r2SCAN gives molecular O$_2$ at an interstitial site in a-In-Ga-O (In:Ga atomic ratio 3:1) (cavity-adjacent position occupied in the 0 charge state by spin-triplet O$_2$, both O atoms uncoordinated by metal) (remark: a learned potential made the glass; not checked against measurements, and a related check on crystals missed; one site in one model) a transition level below conduction band (0/-2) of 0.09 eV, a transition level below conduction band (0/-1) of 0.15 eV and a transition level below conduction band (-1/-2) of 0.03 eV.